DFT results

trigonal HfZr3Sn2N2 [P3m1, No. 156] by HSE (remark: doubtful) → N(E) within ~0.4 eV of E_F 0.406 states/eV per atom
monoclinic Nb3WS8 [Cm, No. 8] by DFT-LDA → N(E) within ~0.4 eV of E_F 0.567 states/eV per atom
L21 MnCo2Sb by r²SCAN → N(E) within ~0.4 eV of E_F 0.204 states/eV per atom, spin polarization P close to the Fermi level 90.46 %, highest spin moment of any atom 3.642 μ_B
rhombohedral Ca2BiSb [R3m, No. 160], point defect Bi_i[0], 32-atom simulation cell by GGA-PBEsol → N(E) within ~0.4 eV of E_F 0.323 states/eV per atom
tetragonal Y2Pt3PdGe4 [P-4m2, No. 115], point defect V_Pt[0] (4-fold site), 30-atom simulation cell by r2SCAN+D3(BJ)-ATM → N(E) within ~0.4 eV of E_F 0.458 states/eV per atom
hexagonal PdCd3 [P6_3/mmc, No. 194] by SCAN → N(E) within ~0.4 eV of E_F 0.357 states/eV per atom
tetragonal PdCuAl2 [P4/mmm, No. 123], point defect Co_Cu, 1 in every 8 substituted by r2SCAN+rVV10 → N(E) within ~0.4 eV of E_F 0.249 states/eV per atom
A15 V3Sn, point defect Ge_Sn, 1 in every 8 substituted by r²SCAN → N(E) within ~0.4 eV of E_F 1.211 states/eV per atom
monoclinic HfW2TiSi4 [Pm, No. 6], point defect Sb_Si (site 1 of 4), 1 in every 16 substituted by BEEF-vdW → N(E) within ~0.4 eV of E_F 0.424 states/eV per atom
triclinic Mg10LaPd2 [P-1, No. 2], point defect H_i[0], 26-atom simulation cell by GAM → N(E) within ~0.4 eV of E_F 0.584 states/eV per atom
tetragonal Pt2AgSe4 [I4_1/amd, No. 141], point defect P_Se, 1 in every 16 substituted by HSE → N(E) within ~0.4 eV of E_F 0.376 states/eV per atom
cubic KLaTa2O6 [Fm-3m, No. 225], point defect Sr_K, 1 in every 4 substituted by mBEEF → N(E) within ~0.4 eV of E_F 0.301 states/eV per atom
hexagonal BaAu3Ga2 [P6/mmm, No. 191], point defect Hg_Au, 1 in every 18 substituted by HSE → N(E) within ~0.4 eV of E_F 0.380 states/eV per atom
tetragonal La9AlSn2 [P4/mmm, No. 123] by GGA-PBEsol → N(E) within ~0.4 eV of E_F 1.175 states/eV per atom
NbMnRh6 [P4/mmm] by SOGGA → N(E) within ~0.4 eV of E_F 0.982 states/eV per atom, spin polarization P close to the Fermi level 22.00 %, highest spin moment of any atom 3.282 μ_B
tetragonal Cs4O5At [I4, No. 79], point defect O_i[0], 30-atom simulation cell by MS-PBEl (remark: doubtful: the average over energy may be far from the value at the Fermi level itself, and can even change the other way) → N(E) within ~0.4 eV of E_F 0.364 states/eV per atom